We ran PBE on CoFeNi₂ in P4mm (uniaxially strained by +2% along [001]) and found that its V/N is 11.2 A^3/atom. When NaCl-type INa ((111)-plane biaxial strain: -0.5%) is calculated with TPSS, the hole effective mass (harmonic mean over directions) is 0.811 mₑ, the energy relative to the unstrained structure is 0.296 meV per atom and the average of the two in-plane principal stresses (tension taken as positive) is -0.136 GPa. When CuFeOS in P3m1 is calculated with CHGNet 0.3.0 (machine-learned potential) (remark: not the ground state), the shear modulus (VRH average) is 4.73 GPa, the Hill-averaged Young's modulus is 13.90 GPa, the elastic stiffness coefficient c11 is 99.31 GPa, the elastic stiffness coefficient c12 is 82.83 GPa, the elastic stiffness coefficient c13 is 60.15 GPa and the elastic stiffness coefficient c33 is 86.41 GPa. When B₂CoFe in Pmn2₁ (applied [001]–[100] shear of +2.4%) is calculated with PBE, the mean density of states in a window of roughly ±0.2 eV centred on E_F is 0.602 states/eV per atom, the spin polarisation of the electronic states near the Fermi level is -66.06 %, the maximum site-projected spin moment is 1.252 Bohr magnetons, the energy relative to the unstrained structure is 2.706 meV per atom and the τ is 4.601 GPa. We ran PBEsol on defect chalcopyrite Ga₂MnS₄ (AFM, alternating (101) planes) and found that its maximum site-projected spin moment is 4.012 Bohr magnetons and its E − E_FM (FM-initialized reference) is -23.58 meV per Mn atom. We ran PET-OMat-S (machine-learned potential) on Ga₄W in Immm and found that its heat of formation is 0.25 eV/atom. We ran PBE+U on HoMnO₃ in P6₃cm and found that its heat of formation is -3.08 eV/atom. When MnP-type GePt in Pnma ((001)-plane biaxial strain: +1.6%) is calculated with r2SCAN, the mean density of states in a window of roughly ±0.2 eV centred on E_F is 0.228 states/eV per atom, the energy relative to the unstrained structure is 5.609 meV per atom and the average of the two in-plane principal stresses (tension taken as positive) is 3.592 GPa. Measurements on unstrained NNaO2 (Imm2) find a static permittivity of 8 (298 K, at 1 kHz). We ran PBEsol on ferroelectric NNaO₂ (applied [001]–[100] shear of +3%) and found that its static relative permittivity is 5.0. We ran PBEsol+U on NaY2FeO6 in R-3 (+3% uniaxial strain along [0001]) (remark: doubtful) and found that its effective mass of electrons is 2.19 mₑ. When Ba₃O₉Pb₂Sn in Cmmm (external pressure of 10 GPa) is calculated with LDA (remark: doubtful), the mean density of states in a window of roughly ±0.4 eV centred on E_F is 0.045 states/eV per atom. We ran PBEsol on InGaSb2 in P3m1 (+2% biaxial strain in the (0001) plane) and found that its perpendicular strain ε_⊥ along the (0001) normal is -1.050 %.